Calculated properties

rigid-ion Morse (force field) gives TiSnBa₂O₆ in P4/mmm, no. 123 ((001) biaxial strain, ε = +3%) a volume of 13.9 Å³ per atom.